{"compound": "InSe3", "space_group": "P1", "method": "r2SCAN+rVV10", "E above hull [meV atom⁻¹]": 118, "energy of cohesion [eV per atom]": 2.99, "mass density [g cm⁻³]": 4.89}
{"compound": "Rb₃Ba₂NpO₆", "space_group": "C2/m, monoclinic", "method": "r2SCAN+U", "E above hull [meV atom⁻¹]": 0.0, "mass density [g cm⁻³]": 5.87}